DFT results

transition-state theory on optB88-vdW//r²SCAN+rVV10 (no better than guessing on published processes) predicts that the initial uptake of dicarbonyl(cyclopentadienyl)(ethyl)ruthenium after the inhibitor aniline (100 Pa; a layer with a one-molecule gap in each cell wherever it stays) on bare Ru(0001) as against amorphous SiO₂ with 4.1 × 10¹⁴ OH/cm² (precursor gas at 10 Pa) (remark: r2SCAN+rVV10 missed its lab check on sticking probabilities; first steps on ideal surfaces, not a film's selectivity; one patch of a glass that a learned potential made; the slab has a lower form; this approach missed its lab check on selectivity; uptake on Ru(0001) may be too high; uptake on SiO2 is rough) has a log10 of the Ru(0001)/SiO₂ uptake rate ratio at 150 °C of 3.1, a log10 of the Ru(0001)/SiO₂ uptake rate ratio at 250 °C of 3.5 and a log10 of the Ru(0001)/SiO₂ uptake rate ratio at 350 °C of 3.8.